First-principles data

1. BN (P6$_3$mc), IDB* configuration of the (11$\bar{2}$0) inversion domain boundary, image separation of 30 Å: HSE06 on r2SCAN geometries (remark: not checked against measurements; a shift away from the gap comes only from the repetition) theoretical band gap reduction 0.031 eV, VBM shift relative to the perfect crystal -0.004 eV, E$_{CBM}$ − E$_{CBM}$(perfect crystal) -0.034 eV
2. AlN (P6$_3$mc), I$_2$ stacking fault on (0001), image separation of 50 Å: HSE06 on r2SCAN geometries theoretical band gap reduction 0.538 eV, VBM shift relative to the perfect crystal 0.051 eV, E$_{CBM}$ − E$_{CBM}$(perfect crystal) -0.487 eV, theoretical bandgap of the fault-free crystal 5.596 eV
3. GaP (F$\bar{4}$3m), intrinsic-type stacking fault on the (111) plane, image separation of 44 Å: TASK on r2SCAN geometries (remark: not checked against measurements) theoretical band gap reduction 0.029 eV, VBM shift relative to the perfect crystal 0.020 eV, E$_{CBM}$ − E$_{CBM}$(perfect crystal) -0.008 eV
4. InP (P6$_3$mc), I$_2$ stacking fault on (0001), image separation of 48 Å: HSE06 on r2SCAN geometries (remark: a shift away from the gap comes only from the repetition) theoretical band gap reduction 0.013 eV, VBM shift relative to the perfect crystal -0.004 eV, E$_{CBM}$ − E$_{CBM}$(perfect crystal) -0.017 eV